{"formula": "hydroxylated hexagonal La₂O₃(0001) with a surface OH concentration of 10.0 × 10¹⁴ cm⁻²", "case": "O atom (in HO2; bonded to O, and to 3 La of the surface) of the adsorbed product of the step OH* + H2O2 → OOH* + H2O, areal coverage of 0.83 per square nanometer", "xc": "r²SCAN on r²SCAN+rVV10 geometries", "remark": "one of several forms of this termination; the surface is metastable, as it has a lower form; the product may have lower forms", "Bader charge of O (ground state) [e]": -0.72}